Calculated properties

1. ZnInGaO4 [R3m, No. 160], Ti_{Zn} defect, ordered model, charge +2, no free-carrier scattering, 1e20 defects/cm³, averaged over directions: PBEsol (partly with r²SCAN force constants) + T-matrix and Boltzmann transport (remark: the same calculation in r2SCAN missed its lab check on dopants that give free carriers; the real, disordered material conducts heat much less well) lattice thermal conductivity at 300 K (with only the defect's mass change) 22.9 W/(m K)
2. 4H-SiC, Li_{i} defect, 4H polytype, charge +1, no free-carrier scattering, averaged over directions: HSE06 (partly with r²SCAN force constants) + T-matrix and Boltzmann transport (remark: the same calculation in r2SCAN missed its lab check on dopants that give free carriers; the defect's scattering is probably a little low) lattice thermal conductivity at 300 K (1e17 defects/cm³) 471 W/(m K), lattice thermal conductivity at 300 K (1e18 defects/cm³) 470 W/(m K), lattice thermal conductivity at 300 K (1e19 defects/cm³) 458 W/(m K), lattice thermal conductivity at 300 K (1e20 defects/cm³) 384 W/(m K), lattice thermal conductivity at 300 K (1e21 defects/cm³) 224 W/(m K)
3. zinc-blende BP, vacancy on the B sublattice, charge -3, no free-carrier scattering: r²SCAN + T-matrix and Boltzmann transport (remark: this method missed its lab check on dopants that give free carriers; a lower structure may have been missed; this charge state may not be the stable one) lattice thermal conductivity at 300 K (1e17 defects/cm³) 470 W/(m K), lattice thermal conductivity at 300 K (1e18 defects/cm³) 451 W/(m K), lattice thermal conductivity at 300 K (1e19 defects/cm³) 347 W/(m K), lattice thermal conductivity at 300 K (1e20 defects/cm³) 165 W/(m K), lattice thermal conductivity at 300 K (1e21 defects/cm³) 56.5 W/(m K)
4. wurtzite AlN [P63mc], Ni on Al's site, neutral, 3 unpaired electrons, 1e20 defects/cm³, averaged over directions: HSE06 (partly with r²SCAN force constants) + T-matrix and Boltzmann transport (remark: the same calculation in r2SCAN missed its lab check; leaves out scattering by the defect's spin or reorientation) lattice thermal conductivity at 300 K (free paths limited by boundaries to 20 nm) 30.0 W/(m K), lattice thermal conductivity at 300 K (free paths limited by boundaries to 100 nm) 64.3 W/(m K), lattice thermal conductivity at 300 K (free paths limited by boundaries to 1000 nm) 114 W/(m K)
5. InN, Zn_{In} defect, charge -1, no free-carrier scattering, 1e20 defects/cm³, averaged over directions: r²SCAN + T-matrix and Boltzmann transport (remark: this method missed its lab check on dopants that give free carriers; the defect's scattering is probably a little low) lattice thermal conductivity at 300 K (free paths limited by boundaries to 20 nm) 11.3 W/(m K), lattice thermal conductivity at 300 K (free paths limited by boundaries to 100 nm) 28.3 W/(m K), lattice thermal conductivity at 300 K (free paths limited by boundaries to 1000 nm) 58.3 W/(m K)
6. β-Si3N4, P_{Si} defect, charge +1, no free-carrier scattering, 1e20 defects/cm³, averaged over directions: HSE06 (partly with r²SCAN force constants) + T-matrix and Boltzmann transport (remark: the same calculation in r2SCAN missed its lab check on dopants that give free carriers; the defect's scattering is probably a little low; this method makes the pure crystal's conductivity far too high) lattice thermal conductivity at 300 K (with only the defect's force-constant change) 185 W/(m K)
7. InAs, Li_{In} defect, charge -2, no free-carrier scattering, 1e20 defects/cm³: HSE06 (partly with r²SCAN force constants) + T-matrix and Boltzmann transport (remark: the same calculation in r2SCAN missed its lab check on dopants that give free carriers; the change in the bonds probably reaches beyond the atoms calculated) lattice thermal conductivity at 300 K (with only the defect's mass change) 21.0 W/(m K)
8. Ge, Ta_{Ge} defect, charge -1, 2 unpaired electrons, no free-carrier scattering, 1e20 defects/cm³: r²SCAN + T-matrix and Boltzmann transport (remark: this method missed its lab check on dopants that give free carriers; leaves out scattering by the defect's spin or reorientation) lattice thermal conductivity at 300 K (free paths limited by boundaries to 20 nm) 6.48 W/(m K), lattice thermal conductivity at 300 K (free paths limited by boundaries to 100 nm) 11.9 W/(m K), lattice thermal conductivity at 300 K (free paths limited by boundaries to 1000 nm) 19.3 W/(m K)
9. AlSb, P_{Al} defect, neutral, 1e20 defects/cm³: PBEsol (partly with r²SCAN force constants) + T-matrix and Boltzmann transport (remark: the same calculation in r2SCAN missed its lab check; from a small supercell, whose images affect the defect strongly) lattice thermal conductivity at 300 K (with only the defect's mass change) 40.6 W/(m K), lattice thermal conductivity at 300 K (with only the defect's force-constant change) 15.1 W/(m K)
10. C [Fd-3m], O on C's site, neutral, 2 unpaired electrons: r²SCAN + T-matrix and Boltzmann transport (remark: this method missed its lab check; leaves out scattering by the defect's spin or reorientation) lattice thermal conductivity at 300 K (1e17 defects/cm³) 2330 W/(m K), lattice thermal conductivity at 300 K (1e18 defects/cm³) 2230 W/(m K), lattice thermal conductivity at 300 K (1e19 defects/cm³) 1680 W/(m K), lattice thermal conductivity at 300 K (1e20 defects/cm³) 789 W/(m K), lattice thermal conductivity at 300 K (1e21 defects/cm³) 308 W/(m K)
11. zinc-blende GeSi [F-43m], Sb on Ge's site, ordered model, charge +1, no free-carrier scattering, 1e20 defects/cm³: r²SCAN + T-matrix and Boltzmann transport (remark: this method missed its lab check on dopants that give free carriers; the real, disordered material conducts heat much less well) lattice thermal conductivity at 300 K (with only the defect's mass change) 79.1 W/(m K), lattice thermal conductivity at 300 K (with only the defect's force-constant change) 118 W/(m K)
12. zinc-blende GaSb [F-43m], Zn on Ga's site, charge -1, no free-carrier scattering, 1e20 defects/cm³: HSE06 (partly with r²SCAN force constants) + T-matrix and Boltzmann transport (remark: the same calculation in r2SCAN missed its lab check on dopants that give free carriers) lattice thermal conductivity at 300 K (with only the defect's mass change) 40.7 W/(m K)
13. ZnO, Mo_{Zn} defect, charge +4, no free-carrier scattering, averaged over directions: PBEsol (partly with r²SCAN force constants) + T-matrix and Boltzmann transport (remark: the same calculation in r2SCAN missed its lab check on dopants that give free carriers; the defect's scattering is probably a little low; the change in the bonds probably reaches beyond the atoms calculated; rough, as a distortion around the defect is nearly unstable) lattice thermal conductivity at 300 K (1e17 defects/cm³) 46.1 W/(m K), lattice thermal conductivity at 300 K (1e18 defects/cm³) 43.8 W/(m K), lattice thermal conductivity at 300 K (1e19 defects/cm³) 34.1 W/(m K), lattice thermal conductivity at 300 K (1e20 defects/cm³) 17.0 W/(m K), lattice thermal conductivity at 300 K (1e21 defects/cm³) 5.64 W/(m K)
14. alpha-Ga2O3 [R-3c], Zn on Ga's site, charge -1, no free-carrier scattering, 1e20 defects/cm³, averaged over directions: PBEsol (partly with r²SCAN force constants) + T-matrix and Boltzmann transport (remark: the same calculation in r2SCAN missed its lab check on dopants that give free carriers) lattice thermal conductivity at 300 K (with only the defect's mass change) 15.2 W/(m K)
15. Si, Ir_{Si} defect, neutral, 1 unpaired electron: r²SCAN + T-matrix and Boltzmann transport (remark: this method missed its lab check; leaves out scattering by the defect's spin or reorientation; rough, as its electronic state depends on the k-points) lattice thermal conductivity at 300 K (1e17 defects/cm³) 162 W/(m K), lattice thermal conductivity at 300 K (1e18 defects/cm³) 147 W/(m K), lattice thermal conductivity at 300 K (1e19 defects/cm³) 106 W/(m K), lattice thermal conductivity at 300 K (1e20 defects/cm³) 46.6 W/(m K)
16. InP, Sn_{P} defect, charge -1, no free-carrier scattering, 1e20 defects/cm³: PBEsol (partly with r²SCAN force constants) + T-matrix and Boltzmann transport (remark: the same calculation in r2SCAN missed its lab check on dopants that give free carriers; the defect's scattering is probably a little low) lattice thermal conductivity at 300 K (free paths limited by boundaries to 20 nm) 3.45 W/(m K), lattice thermal conductivity at 300 K (free paths limited by boundaries to 100 nm) 7.08 W/(m K), lattice thermal conductivity at 300 K (free paths limited by boundaries to 1000 nm) 13.0 W/(m K)
17. α-Al2O3, Nb_{Al} defect, charge -1, 3 unpaired electrons, no free-carrier scattering, 1e20 defects/cm³, averaged over directions: PBEsol (partly with r²SCAN force constants) + T-matrix and Boltzmann transport (remark: the same calculation in r2SCAN missed its lab check on dopants that give free carriers; the defect's scattering is probably a little low; leaves out scattering by the defect's spin or reorientation) lattice thermal conductivity at 300 K (with only the defect's force-constant change) 29.6 W/(m K)
18. c-BAs, Sn_{As} defect, charge -1, no free-carrier scattering: HSE06 (partly with r²SCAN force constants) + T-matrix and Boltzmann transport (remark: the same calculation in r2SCAN missed its lab check on dopants that give free carriers) lattice thermal conductivity at 300 K (1e17 defects/cm³) 1600 W/(m K), lattice thermal conductivity at 300 K (1e18 defects/cm³) 1390 W/(m K), lattice thermal conductivity at 300 K (1e19 defects/cm³) 698 W/(m K), lattice thermal conductivity at 300 K (1e20 defects/cm³) 203 W/(m K), lattice thermal conductivity at 300 K (1e21 defects/cm³) 76.5 W/(m K)
19. zinc-blende GaP [F-43m], interstitial Mg, charge +2, no free-carrier scattering, 1e20 defects/cm³: HSE06 (partly with r²SCAN force constants) + T-matrix and Boltzmann transport (remark: the same calculation in r2SCAN missed its lab check on dopants that give free carriers; the defect's scattering is probably a little low) lattice thermal conductivity at 300 K (with only the defect's force-constant change, as if it had no mass) 68.4 W/(m K)
20. bixbyite In2O3, P_{In} defect, C2-symmetric In site, charge +2, no free-carrier scattering: r²SCAN + T-matrix and Boltzmann transport (remark: this method missed its lab check on dopants that give free carriers; the defect's scattering is probably a little low; rough, as it's largely extrapolated to long waves) lattice thermal conductivity at 300 K (1e21 defects/cm³) 3.84 W/(m K)